Task: estimate the r2SCAN meta-GGA result for the point defect V$_\text{P}$ in 3C-GaP (charge +1, atom: P with 4 Ga at 2.31 to 2.39 Å, 3.9 Å from the defect) (remark: the vacancy's electrons may be shared out unevenly).
Answer: ground-state partial charge on phosphorus from Bader analysis -0.78 e and Bader charge difference Δq of P (defective minus pristine crystal) 0.02 e

Task: estimate the r2SCAN meta-GGA result for Sb on In's site in zinc-blende InP (space group F-43m) (charge 0).
Answer: mean Bader charge per atom for 4 P atoms lying 2.7 Å from the defect center -0.81 e, mean Bader charge per atom for 11 In atoms lying 4.2 Å from the defect center 0.82 e, mean Bader charge per atom for 3 P atoms lying 4.8 Å from the defect center -0.82 e and atoms-in-molecules (AIM) charge of one phosphorus atom 4.9 Å from the defect's center -0.82 e

Task: estimate the r2SCAN meta-GGA result for the C$_\text{Si}$-P$_\text{Si}$ complex in 4H-SiC (4H polytype, charge +1, on the Si site with 4 C at 1.88 to 1.89 Å, atom: P with 4 C at 1.81 to 1.87 Å, part of the defect).
Answer: ground-state partial charge on phosphorus from Bader analysis 2.15 e

Task: estimate the r2SCAN meta-GGA result for the N$_\text{Ge}$-P$_\text{Ge}$ complex in diamond-cubic Ge (space group Fd$\bar{3}$m, no. 227) (at the measured lattice, charge 0, atom: P with 3 Ge at 2.36 Å, part of the defect).
Answer: ground-state partial charge on phosphorus from Bader analysis -0.54 e

Task: estimate the r2SCAN meta-GGA result for diffusion of interstitial phosphorus in Ir (space group Fm$\bar{3}$m, no. 225) (highest saddle point along the three-dimensional migration path, P with 4 Ir in its first coordination shell).
Answer: QTAIM atomic charge q(P) 1.22 e and P Bader volume 7.7 Å3

Q: What does r2SCAN meta-GGA give for P_O at the PSF on the (11$\bar{2}$0) plane in ZnO (space group P6$_{3}$mc, no. 186) (R = 1/2[1$\bar{1}$01], q = -1)?
A: The phosphorus Bader net charge at the nearest site to the fault plane is -1.04 e, the nearest-neighbour distance of P at the site closest to the fault plane is 2.229 Å, the net atomic charge of P from Bader analysis, far from the fault is -1.00 e and the shortest interatomic distance to P at a site far from the fault is 2.212 Å.

Task: estimate the r2SCAN meta-GGA result for substitutional P solute on the Sb site at a coherent (111) twin boundary in GaSb (space group F$\bar{4}$3m, no. 216) (rotational twin, defect charge q = 0).
Answer: phosphorus Bader net charge at the nearest site to the fault plane -0.86 e, nearest-neighbour distance of P at the site closest to the fault plane 2.438 Å, net atomic charge of P from Bader analysis, far from the fault -0.86 e, shortest interatomic distance to P at a site far from the fault 2.437 Å and relaxation volume at a bulk-like site far from the fault plane -19.7 Å3